compound  symmetry  system  method  remark  result
NaLiGe2Si2N6  Cm  C substituting for N (next to 2 Ge), 5.56% C  PBE  -  net spin moment of the cell 1 μB; largest spin moment on one atom 0.411 μB
CdHg3Te4  P-43m  As substituting for Te, 12.5% As  r2SCAN+rVV10  doubtful  net spin moment of the cell 0.333 μB; largest spin moment on one atom 0.032 μB
AlInN2  P3m1, trigonal  point defect v_In⁰, 36-atom cell  PBEsol  -  net spin moment of the cell 2.997 μB
GeSi2N4  Pm, monoclinic  point defect C_N (site 4 of 8), 12.5% C  PBE  -  net spin moment of the cell 1 μB; largest spin moment on one atom 0.792 μB
RbCsSiAs2  Ima2, orthorhombic  point defect Sn_As (8-fold site), 1 in 12  PBE  -  net spin moment of the cell 1 μB; largest spin moment on one atom 0.701 μB
Ge3Si3N8  C2, monoclinic  point defect v_Si⁰ (site 2 of 2), 28-atom cell  PBEsol  -  net spin moment of the cell 4 μB; largest spin moment on one atom 0.432 μB
NaMgAs  P4/nmm  neutral As interstitial, under -2.4% of biaxial strain in the (001) plane, 24-atom cell  PBE  doubtful  net spin moment of the cell 0.181 μB; largest spin moment on one atom 0.035 μB
Sc4C3  R-3m, rhombohedral  point defect N_C (6-fold site), 16.7% N  WC  doubtful  net spin moment of the cell 0.000 μB; largest spin moment on one atom 0.000 μB
Ga4InP5  Imm2, orthorhombic  point defect v_P⁰ (next to 2 Ga and 2 In), 30-atom cell  PBE  doubtful  net spin moment of the cell 0.335 μB; largest spin moment on one atom 0.035 μB
CdPtF6  R-3  In substituting for Pt, 1 in 4  PBE  -  net spin moment of the cell 1 μB; largest spin moment on one atom 0.172 μB
Mg2HfSiO6  R3  Sb substituting for Hf, 1 in 4  r2SCAN+D3(BJ)  -  net spin moment of the cell 1 μB; largest spin moment on one atom 0.155 μB
GeSiO4  C2, monoclinic  point defect F_i⁰, 36-atom cell  r2SCAN+D3(BJ)  -  net spin moment of the cell 1 μB; largest spin moment on one atom 0.476 μB
Sc4InN5  I4/m  Mn substituting for Sc, 1 in 12  PBE  doubtful: the moment doesn't fit the electron count, so bands are partly filled on this k-mesh  net spin moment of the cell 2.445 μB; largest spin moment on one atom 2.622 μB
GaInSc2O6  R3, rhombohedral  point defect v_Sc⁰ (site 1 of 2), 40-atom cell  LDA  -  net spin moment of the cell 3 μB; largest spin moment on one atom 0.458 μB
barium hafnium sulfide  I4/mcm, tetragonal  point defect v_S⁰ (6-fold site), 30-atom cell  PBEsol  doubtful: the moment doesn't fit the electron count, so bands are partly filled on this k-mesh  net spin moment of the cell 0.706 μB; largest spin moment on one atom 0.074 μB
wurtzite AlN  P63mc  Mg substituting for Al, 1 in 18  r²SCAN  -  net spin moment of the cell 0.969 μB; largest spin moment on one atom 0.171 μB
Hf4S5ClSe2  P3m1, trigonal  far pair  r²SCAN  doubtful: the moment doesn't fit the electron count, so bands are partly filled on this k-mesh  net spin moment of the cell 0.782 μB; largest spin moment on one atom 0.048 μB
orthorhombic barium chloride  Pnma, orthorhombic  point defect La_Ba, 12.5% La  PBE  -  net spin moment of the cell 1 μB; largest spin moment on one atom 0.637 μB
SiO2  Ima2  N substituting for O (site 3 of 3), 12.5% N  PBE  -  net spin moment of the cell 1 μB; largest spin moment on one atom 0.533 μB
thallium(I) oxide  -  point defect v_Tl⁰ in a sheet, 36-atom cell  PBEsol  doubtful  net spin moment of the cell 0.000 μB; largest spin moment on one atom 0.000 μB
Al2In2P3As  Cm, monoclinic  point defect v_In⁰ (site 2 of 2), under +0.5% of biaxial strain in the (001) plane (on the ordered crystal's own axes), 48-atom cell  AM05  doubtful: the moment doesn't fit the electron count, so bands are partly filled on this k-mesh  net spin moment of the cell 1.48 μB; largest spin moment on one atom 0.507 μB
AlGaO3  R3c, rhombohedral  point defect Pb_Ga, 1 in 8  PBE  -  net spin moment of the cell 0.924 μB; largest spin moment on one atom 0.240 μB
AlFeBi2O6  R3, rhombohedral  point defect Sn_Bi (site 2 of 2), 1 in 8  r²SCAN  not the ground state  net spin moment of the cell 19 μB; largest spin moment on one atom 4.085 μB
Cs5RbCl6  P-3m1  neutral H interstitial, 36-atom cell  LDA  -  net spin moment of the cell 1 μB; largest spin moment on one atom 0.221 μB